Computed values

Si(CH3)3(OH) adsorbed on Mo(110); rev-vdW-DF2 (remark: this method missed its lab check); chemisorption or physisorption energy (negative if bound): -1.01 eV; formation energy (gas-phase reference states: CH₄, SiH₄, H₂O, H₂): -1.16 eV
gas-phase dissociation RhCp(C2Me2)(CO)⁻ (rearranged) → RhCp(CO)⁻ + MeC≡CMe, C2Me2: 2-butyne; ωB97M-V//ωB97X-D3(BJ) (remark: not checked against measurements); reaction energy for dissociation at 0 K: 0.38 eV